First-principles data

At the r2SCAN level, LaSi in Cmcm shows a stiffness coefficient c11 of 119 GPa, a stiffness coefficient c12 of 37.2 GPa, a stiffness coefficient c13 of 53.7 GPa, a stiffness coefficient c22 of 88.9 GPa, a stiffness coefficient c23 of 40.3 GPa and a stiffness coefficient c33 of 139 GPa.
At the r2SCAN+rVV10 level, CH4LaNaO7P2 in P2_1/c shows a mass density of 3.40 g/cm3.
According to r2SCAN, La2Pd4Zn3 in Cmce has an enthalpy of formation of -0.73 eV/atom.
At the r2SCAN level, Mg2PtSi2 in P4/mbm shows a D(EF) with spin-orbit interaction of 0.29 per eV per atom and a cohesive energy Ec including the spin-orbit interaction of 4.07 eV/atom.
According to r2SCAN, LiMg2AtO6 in R3 has a NN At–O separation of 1.99 Å, a NN Li–O separation of 2.02 Å and a NN Mg–O separation of 2.04 Å.
At the r2SCAN level, Pt8In2As in P4/mmm shows a reflectance at a wavelength of 450 nm of 62 %, a reflectance at a wavelength of 550 nm of 65 %, a reflectance at a wavelength of 633 nm of 67 % and a reflectance at a wavelength of 650 nm of 67 %.
At the r2SCAN level, FeIr2Pd in R-3m shows a D(EF) with spin-orbit interaction of 1.10 per eV per atom.
According to r2SCAN, CuAu4Zn2Ge in R-3m has a NN Au–Zn separation of 2.66 Å, a NN Cu–Au separation of 2.71 Å and a NN Au–Ge separation of 2.76 Å.
At the r2SCAN+rVV10 level, Ra3PuSe7 in Imm2 shows a hole eff. mass (a direction) of 1.3 mₑ, a mh* (∥ b) of 1.4 mₑ and a hole effective mass along c of 5.8 mₑ.
According to r2SCAN, RuPtGaAl in Pmmm has a NN Pt–Al separation of 2.61 Å and a NN Ru–Ga separation of 2.61 Å.
At the r2SCAN level, Hf2ZrB6 in P6/mmm shows a volume-normalised absorption cross-section of a small spherical particle in water over 400–700 nm of 13 μm²/μm³ and a volume-normalised absorption cross-section of a small spherical particle in water over 700–1350 nm of 4.8 μm²/μm³.
At the r2SCAN+rVV10 level, Ba3Mg2Cu2Sb4 in P-3m1 shows a shear elastic modulus of 31.2 GPa, a tensile modulus of 76.3 GPa, a lateral contraction ratio ν of 0.22, a mass density of 5.38 g/cm3, a B of 45.9 GPa and a universal anisotropic index of 0.11.
At the r2SCAN level, YSc2ZrS4 in P2/m shows a resistivity × MFP, worst axis of 12.1 ×10⁻¹⁶ Ω m².
According to r2SCAN+U, K2WF6 in P42/mnm has an E above hull of 10 meV per atom and a mass density of 3.67 g/cm3.
According to r2SCAN, Y2PdAl in P4/mmm has a reflectance at a wavelength of 450 nm of 44 %, a reflectance at a wavelength of 550 nm of 52 %, a reflectance at a wavelength of 633 nm of 56 % and a reflectance at a wavelength of 650 nm of 57 %.
At the r2SCAN+rVV10 level, SrCaNi3 in P3m1 shows a resistivity × MFP, worst axis of 34.5 ×10⁻¹⁶ Ω m² and a current spin polarisation P of -9 %.
At the r2SCAN level, Nb2CoAs in P2_1/m shows a stiffness coefficient c46 of 18.2 GPa.
According to r2SCAN shifted to the HSE06 gap, TbYbS3 in Cmcm has a n(0) of 2.94, a clamped-ion dielectric permittivity ε(∞) of 8.67, a refractive index at a wavelength of 589 nm of 1.76, a long-wavelength Δn of 0.203, a birefringence Δn at 589 nm of 0.969 and an E_onset (direct absorption, α = 1/μm) of 1.70 eV.
At the r2SCAN level, PdCuAl2 in P4/mmm shows an imaginary part of the dielectric constant due to interband transitions at 0.5 eV of 26, an imaginary part of the dielectric constant due to interband transitions at 0.75 eV of 17, an imaginary part of the dielectric constant due to interband transitions at 1 eV of 8.5, an imaginary part of the dielectric constant due to interband transitions at 1.25 eV of 3.9, an imaginary part of the dielectric constant due to interband transitions at 1.5 eV of 5.4 and an imaginary part of the dielectric constant due to interband transitions at 2 eV of 19.
At the r2SCAN level, Ag2CdIn2 in C2/m shows an enthalpy of formation of -0.05 eV/atom.
At the r2SCAN level, CuAu4Zn5 in P4/mmm shows an enthalpy of formation of -0.19 eV/atom.
At the r2SCAN+rVV10 level, MgGe2Br6 in C2/m shows a number of 4s electrons per germanium atom in filled states of 2.0, a centre of gravity of the occupied Ge 4s states with respect to the top of the valence band of -6.13 eV, a number of 4p electrons per germanium atom in filled states of 1.6, a number of 4p electrons per bromine atom in filled states of 5.4 and a centre of gravity of the occupied Br 4p states with respect to the top of the valence band of -2.51 eV.
According to r2SCAN, La3Mg2Pd3 in P6_3/mcm has a volume per atom of 24.4 Å^3/atom.
At the r2SCAN+rVV10 level, Y6Sb3PSe2 in C2/m shows a centre of gravity of the occupied P 3p states with respect to the Fermi energy of -3.32 eV, a number of 4p electrons per selenium atom in filled states of 4.7 and a centre of gravity of the occupied Se 4p states with respect to the Fermi energy of -4.88 eV.